Simulation summary

When the first-order saddle point on the gas-phase protolysis pathway from Al(C2H5)3 + N2H4 to Al(NH2NH)(C2H5)2 + C2H6 (singlet path) is calculated with ωB97X-D3(BJ), the imag. freq. (abs. value) is 1478 cm-1, the r_Al–H (extra reactant–reactant bond) is 1.78 angstrom, the Mayer bond order for the additional inter-reactant Al-H bond is 0.17 and the q_Hirshfeld (first reactant fragment) is -0.04 e.

We ran LAK on r²SCAN geometries on a Zn atom (bonded to 4 O at 1.90 to 2.39 Å) in a-InGaZnO (In:Ga:Zn = 4:1:1) (defect-free, quenched sample 1) (remark: such values missed their lab check; a learned potential made the glass) and found that its ⁶⁷Zn quadrupole coupling constant (C_Q) is 33.7 MHz.

We ran r²SCAN ΔSCF on r²SCAN+rVV10 geometries on a C atom (bonded to 2 H, O and C) of intact adsorbed EtOH on bare monoclinic HfO2(-111) (coverage 0.76 per nm²) (remark: not checked against measurements) and found that its core-level C 1s binding-energy shift (relative to C bonded to 2 H, O and C in gaseous EtOH) is -0.45 eV, its initial-state part of the C 1s shift (relative to C bonded to 2 H, O and C in gaseous EtOH) is 0.95 eV and its final-state (screening) part of the C 1s shift (relative to C bonded to 2 H, O and C in gaseous EtOH) is -1.40 eV.

We ran PBEsol on a single Ru adatom on Sn-substituted Mo(110) (Sn in 1/4 of the top layer) (remark: the same calculation in r2SCAN+rVV10 missed its lab check on metal adatoms; the added element's arrangement is assumed) and found that its adatom binding energy relative to the free atom (negative = bound) is -6.355 eV.

We ran r²SCAN+rVV10 on an MFM capacitor at V = 0 (film: Pca21 Hf0.5Zr0.5O2 (111), both electrodes: Ru (0001)) (6 cation planes thick, ordered alloy, hcp Ru strained to fit the film, abrupt single-domain model, polarization counted from cubic fluorite, planes counted from the interface that the polarization points away from) (remark: not checked against measurements) and found that its local cation–anion polar displacement normal to the interface at cation plane 1 is 0.16 angstrom, its local cation–anion polar displacement normal to the interface at cation plane 2 is 0.19 angstrom, its local cation–anion polar displacement normal to the interface at cation plane 3 is 0.18 angstrom, its local cation–anion polar displacement normal to the interface at cation plane 4 is 0.18 angstrom, its local cation–anion polar displacement normal to the interface at cation plane 5 is 0.18 angstrom and its local cation–anion polar displacement normal to the interface at cation plane 6 is 0.23 angstrom.

We ran r²SCAN+rVV10 on initially bare Si0.5Ge0.5(100), with buckled dimers (p(2×2)), after adsorbing 3.3 HCl per nm² (1.23 nm² cell) (remark: from a provisional projection; one random arrangement of the alloy) and found that its mean ICOHP per Cl–Si bond, added Cl with 1 Si neighbours is -7.03 eV and its average Cl–Si ICOBI of added Cl atoms coordinated to 1 Si is 0.89.

We ran rev-vdW-DF2 on the band of the symmetric N-H stretch of weakly hydrogen-bonded NH2 bonded to Si (2 modes per cell) at the reacting site before the step N-H* + SiMe3Cl → N-SiMe3* + HCl on β-Si3N4(0001) with 6.0 NH2 and 6.0 NH per nm² (1.5 nm² cell) (remark: not checked against measurements) and found that its out-of-plane IR intensity per cell is 0.0 km/mol.

We ran PBEsol on Lu-doped wurtzite AlN with Lu on 8.33% of cation sites ((0001) film at +1% biaxial strain, one quasi-random Al44Lu4N48 cell, uniform polarization reversal through the layered hexagonal structure) (remark: the same calculation in r2SCAN+rVV10 missed its lab check; real films switch at far lower fields) and found that its homogeneous-switching coercive field from the path's steepest slope, forward is 28.3 MV/cm and its intrinsic switching field from the maximum slope of the energy path, backward is 28.1 MV/cm.

We ran r2SCAN on B on Si's site with added H near the interface of HfO2/SiO2 on Si0.75Ge0.25(001) strained to Si (3.1 Å into the Si0.75Ge0.25 from interface 1, the upper (001) face of Si0.75Ge0.25 against SiO2) (remark: one site in one model; not checked against measurements) and found that its energy released on binding a free H atom, with the defect in charge state -1 both before and after is 1.42 eV, its energy released on binding a free H atom when EF lies at the top of the Si0.75Ge0.25 valence band is 2.06 eV, its H binding energy Eb (free-atom reference, positive if bound, EF at Si0.75Ge0.25 midgap) is 1.78 eV and its energy released on binding a free H atom with the Fermi level at the bottom of the Si0.75Ge0.25 conduction band is 1.49 eV.

When a 4-layer-thick WSe2 sheet with an AbA-BcB-CaC-AbA stacking arrangement (sites lettered from the bottom, anions in capitals, doped by two symmetric gates, carriers at 300 K, atoms held fixed) is calculated with rev-vdW-DF2 (remark: not checked against measurements), the fraction of carriers in layer 1 from the bottom at a hole density of 3×10¹³ cm⁻² is 0.13, the fraction of carriers in layer 2 from the bottom at a hole density of 3×10¹³ cm⁻² is 0.26, the fraction of carriers in layer 3 from the bottom at a hole density of 3×10¹³ cm⁻² is 0.33, the fraction of carriers in layer 4 from the bottom at a hole density of 3×10¹³ cm⁻² is 0.28, the fraction of carriers in layer 1 from the bottom at a hole density of 1×10¹³ cm⁻² is 0.06 and the fraction of carriers in layer 2 from the bottom at a hole density of 1×10¹³ cm⁻² is 0.27.

We ran r²SCAN+rVV10 on one Ar atom in PSG with a 1:8 P:Si atomic ratio (modeled as Si32P4O74) (at one cell's bottleneck, in a ring of 7 Si, 2 P and 9 O atoms, centred 1.83 Å from the nearest atom of the undisturbed glass, closest contact Ar to O 2.58 Å) (remark: not checked against measurements; the glass is a bond-switching model) and found that its bottleneck energy of the easiest permeation path through the glass, relative to the permeant in vacuum is 1.32 eV, its diffusion activation energy ED (maximum along the most favourable pathway through the glass, measured from the most stable site) is 1.57 eV and its permeation-barrier zero-point correction ΔE_ZPE is 0.03 eV.

When a substitutional magnesium impurity on a host site 4.6 Å below the stepped (211) face of iridium is calculated with r²SCAN+rVV10 on rescaled rev-vdW-DF2 geometries (remark: the same calculation in rev-vdW-DF2 missed its lab check on pure metals), the substitution energy of Mg for Ir relative to bulk Mg and bulk Ir is -0.62 eV.

We ran transition-state theory on r²SCAN+rVV10 on the reaction MeSO3H → O3SMe* + H* (by O-H scission; MeSO3H = methanesulfonic acid) on bare copper(111) (0.88 nm² cell, gas at 10 Pa) (remark: this method missed its lab check on sticking probabilities; assumes that the H is carried off) and found that its log10(r_net / s⁻¹) per site at 150 °C, competing reactions neglected is 4.4, its log10(r_net / s⁻¹) per site at 250 °C, competing reactions neglected is 4.2, its log10(r_net / s⁻¹) per site at 350 °C, competing reactions neglected is 3.9 and its log10(r_net / s⁻¹) per site at 450 °C, competing reactions neglected is 3.5.

When F trapped at a vacancy of N in TaN in P-6m2 (F next to 6 Ta and 8 N, including the vacancy's formation, F taken from F2 gas, removed N referred to the pure element) is calculated with r2SCAN (remark: not checked against measurements), the solution energy without ZPE correction is 2.71 eV and the solution energy E_sol including zero-point energy is 2.73 eV.

When Ru_i in amorphous HfSiO4 (charge -1, Fermi level at mid-gap, mean over cells' lowest sites) is calculated with DD-PBE0 on r²SCAN geometries (remark: not checked against measurements; a learned potential made the glass), the insertion energy relative to an isolated Ru atom is -0.30 eV.

We ran r²SCAN + transition-state theory with r²SCAN vibrations on a single Al adatom on the Al-terminated (001) surface of D0_22-Al3Hf (top atoms shifted to the lowest form found in the cut's own cell) (remark: this method missed its lab check on pure metals' adatoms) and found that its lg D_defect (D in cm²/s, 300 °C) is -9.5, its base-10 logarithm of the surface mass-transport coefficient δD in cm³ s⁻¹ at 100 °C, stoichiometric material is -25.3, its base-10 logarithm of the surface mass-transport coefficient δD in cm³ s⁻¹ at 300 °C, stoichiometric material is -20.0 and its base-10 logarithm of the surface mass-transport coefficient δD in cm³ s⁻¹ at 400 °C, stoichiometric material is -18.6.

When the jump of one host Al atom into a neighboring Al vacancy in Al3Lu in Pm-3m (2.94 Å jump with fractional vector 0.5, 0, 0.5) is calculated with r²SCAN + a wind-force scattering model (remark: this method missed its lab check; its sign is often wrong in transition metals), the electron-wind parameter K = ρZ_wind for I ∥ jump vector, counted negative when the wind drives the atom along the electron flow is -98 micro-ohm cm.

When an O atom (bonded to 1 In and 2 Ga; 3.15 Å from the defect) at an O vacancy holding one H (charge -1; as H on metal; the missing O was bonded to 3 In and 1 Zn; nearest metals Ga at 1.6 Å, In at 1.7 Å, In at 2.4 Å, Zn at 3.0 Å and In at 3.6 Å) in a-InGaZnO (In:Ga:Zn = 2:1:1) is calculated with r2SCAN (remark: such values missed their lab check; a learned potential made the glass; metals trap two of the electrons, and in HSE06 such forms are almost never as stable as charge +1; the sign means little, as η is near 1), the nuclear quadrupole coupling constant C_Q of ¹⁷O is -4.77 MHz and the electric-field-gradient (EFG) asymmetry η is 0.96.

When a Hf atom (in Cl3Hf; bonded to 3 Cl, and to O of the surface) of the adsorbed product of the step O-H* + HfCl4 → O-HfCl3* + HCl on α-cristobalite SiO2(101) surface with 2.4 OSi(CH3)3 and 2.4 OH groups per nm² (coverage 0.61 per nm²) is calculated with PBEsol ΔSCF on r²SCAN+rVV10 geometries (remark: not checked against measurements; one of several forms of this termination; the product may have lower forms; less sure for a transition metal in a compound), the hafnium 4f7/2 core-electron binding energy shift (ΔCEBE) from Hf bonded to 4 Cl in gaseous HfCl4 is -1.58 eV.

When the gas-phase oxidative addition Pt(acac)2 + SiH4 → PtH(SiH3)(acac)2 (acac: acetylacetonate) is calculated with transition-state theory with Eckart tunneling on PBE0-D3(BJ)//ωB97X-D3(BJ) (remark: the same calculation in ωB97M-V missed its lab check on rates; may be far slower at low pressure), the common logarithm of the high-pressure limiting rate coefficient in cm³ molecule⁻¹ s⁻¹ at 100 °C is -27.1, the common logarithm of the high-pressure limiting rate coefficient in cm³ molecule⁻¹ s⁻¹ at 200 °C is -23.9, the common logarithm of the high-pressure limiting rate coefficient in cm³ molecule⁻¹ s⁻¹ at 300 °C is -21.8 and the common logarithm of the high-pressure limiting rate coefficient in cm³ molecule⁻¹ s⁻¹ at 400 °C is -20.3.

We ran r²SCAN-D4/SMD//B3LYP-D4 on the Si–C bond-breaking reaction between H2O and the organosilicate low-k model compound Si(OH)3-CH3 in the aqueous phase (3 further explicit waters, in pure water, associative path) (remark: this method missed its lab check) and found that its G_rel of the reactant complex (RC) at 25 °C, with the infinitely separated reactants set to zero is 7.3 kJ mol⁻¹, its ΔG of the adduct intermediate with respect to the separate reactants at 25 °C is 101.2 kJ mol⁻¹, its Gibbs free energy change ΔG on going from the separated reactants to the second TS (Si–C scission and hydrogen transfer) at 25 °C is 185.5 kJ mol⁻¹ and its ΔG(separated reactants → product complex) at 25 °C is -81.8 kJ mol⁻¹.

We ran harmonic transition-state theory on optB88-vdW//rev-vdW-DF2 on the reaction Rh(C2H4)2(Cp)* + O* → Rh(cyclo[CCHCHCHCH])(C2H4)2* + OH* on Rh(111) (remark: the same calculation in rev-vdW-DF2 missed its lab check on barriers) and found that its log10 of the forward rate coefficient in s⁻¹ per surface site at 200 °C, for unit coverages of the reactants is 1.9, its log10 of the forward rate coefficient in s⁻¹ per surface site at 300 °C, for unit coverages of the reactants is 3.9, its log10 of the forward rate coefficient in s⁻¹ per surface site at 400 °C, for unit coverages of the reactants is 5.3 and its log10 of the reverse rate constant in s⁻¹ at 300 °C, per site at unit coverages is -8.4.

When the reaction cyclo[CH(SiI3)CHCHCHCH]* → (Cp)* + SiI3* on Si-terminated tetragonal MoSi2(112) is calculated with harmonic transition-state theory on optB88-vdW//rev-vdW-DF2 (remark: the same calculation in rev-vdW-DF2 missed its lab check on barriers), the log10 of the forward rate coefficient in s⁻¹ at 200 °C is 2.2, the log10 of the forward rate coefficient in s⁻¹ at 300 °C is 4.3, the log10 of the forward rate coefficient in s⁻¹ at 400 °C is 5.8 and the log10 of the reactive sticking coefficient at 300 °C is 0.0.

We ran transition-state theory on optB88-vdW//r²SCAN+rVV10 on the reaction O-H* + Mo(NMe2)4 → O-Mo(NMe2)3* + HNMe2 (Mo(NMe2)4 = tetrakis(dimethylamido)molybdenum) on amorphous TiO2 film surface with an areal OH density of 4.1/nm² (1.46 nm² cell, gas at 10 Pa) (remark: r2SCAN+rVV10 missed its lab check on sticking probabilities; a lower path may exist; an electron probably moves on adsorption; one patch of a glass that a learned potential made) and found that its Arrhenius activation energy Ea with the adsorbed state as initial state, T = 250 °C is 0.42 eV and its log k (base 10, k in s⁻¹) for the surface reaction from the adsorbed state at 250 °C is 8.2.

When P42/nmc tetragonal ZrO2:(Sc,F), Sc on 3.12% of cation sites, F on 1.56% of anion sites (stress-free, one quasi-random Zr31ScO63F cell) is calculated with HSE06 (remark: not checked against measurements), the calculated energy band gap (counting any defect levels) is 5.73 eV.

We ran r²SCAN ΔSCF on r²SCAN+rVV10 geometries on a Cl atom (bonded to Ti; accepting an H bond from O; one of 3 alike) of intact adsorbed TiCl4 on am-InGaZnO4 with a surface OH concentration of 6.9 per nm² (coverage 0.86 per nm²) (remark: its lab check passed, but had no case like this; one small patch, and a learned potential made the glass; the surface is metastable, as it has a lower form; a bond of the surface opens) and found that its BE(Cl 2p3/2) relative to E_vac of the surface prior to adsorption (single-line experimental calibration) is 203.50 eV.

We ran rev-vdW-DF2 on the reaction Al(CH3)F2* → Al(CH3)F* + F* on Al-terminated γ-TiAl(110) (remark: this method missed its lab check) and found that its barrier height from the adsorbed reactant to the transition state is 0.61 eV and its ETS relative to the gas-phase reactant is -1.27 eV.

When the gas-phase electron–ZnCl(O2CH) collision process yielding the Zn(O2CH)⁺ fragment ion, a neutral Cl atom and 2 free electrons is calculated with CCSD(T)//ωB97X-D3(BJ) (remark: not checked against measurements), the reaction threshold energy from thermochemistry at 0 K is 12.70 eV.

When N2 adsorbed on Si-terminated Mo5Si3(110) is calculated with rev-vdW-DF2, the ΔZPE_ads is 0.06 eV, the total net Bader charge summed over the adsorbate atoms is -0.29 e, the work function shift on adsorption at 1 adsorbate per 1.01 nm² is 0.04 eV and the maximum harmonic vibrational wavenumber of the adsorbate is 2114 cm-1.

We ran r²SCAN ΔSCF on interstitial H next to interstitial H in HfZrO4 in Pc (polar orthorhombic phase, Hf and Zr in alternate (001) planes, charge 0, atom: O with 2 Hf at 2.14 to 2.32 Å and 2 Zr at 2.18 to 2.20 Å, 2.3 Å from the defect) (remark: such values missed their lab check) and found that its O 1s BE shift referenced to the same crystallographic site in the pristine host is -0.17 eV, its O 1s XPS chemical shift vs. the mean of all oxygen sites in the defect-free crystal is 0.04 eV, its initial-state component of the oxygen 1s XPS chemical shift, referenced to the same crystallographic site in the defect-free host is -0.14 eV and its final-state contribution to the O 1s core-level shift relative to the same site in the perfect crystal is -0.03 eV.

We ran DD-PBE0 on HSE06 geometries on Fe on Si's site in Si2N2O in Cmc21 (charge +1, spin 3/2, about C1 symmetry, nucleus: Si with 1 O at 1.61 Å and 3 N at 1.71 to 1.76 Å, 3.14 Å from the atom with the most spin) (remark: the ground state is unsure; the isotropic part lacks core polarization) and found that its ²⁹Si a_iso is -11.9 MHz and its b(²⁹Si) (A∥ = a + 2b) is -0.83 MHz.

When the etch step (*Ge)3GeBr + HBr(g) → (*Ge)2GeBr2 + *GeH (HBr breaking the Ge-Ge back bond) on Ge(111) surface with each topmost Ge atom bonded to one Br atom (1.25 nm² cell) is calculated with HSE06-D3(BJ)//r²SCAN+rVV10 with a ωB97M-V cluster correction (remark: r2SCAN+rVV10 missed its lab check on barriers), the E_act (adsorbed reactants → TS) is 3.65 eV, the energy of the transition state with respect to the infinitely separated reactants is 3.45 eV, the reverse activation energy is 1.61 eV and the ΔE‡_overall (maximum of Ej − Ei with state j after state i) is 3.65 eV.